Computed values

compound	system	method	remark	Fermi level above the 4H-SiC VBM at which charge states 0 and -1 have equal formation energy [eV]	0/-1 transition level below the CBM of 4H-SiC [eV]	E(0/-1) − E_V, with E_V of amorphous SiO₂ [eV]	E_c − E(0/-1), amorphous SiO₂ [eV]
C_i near the SiO₂/4H-SiC(1-100) interface	1.1 Å into the amorphous SiO2 from interface 1, bonded to 1 C + 1 O at charge +2, bonded to 1 O + 2 Si at charge -2	DFT-HSE06	one site in one model; includes a wider rearrangement of the stack; this method missed its lab check	2.55	0.59	4.72	2.75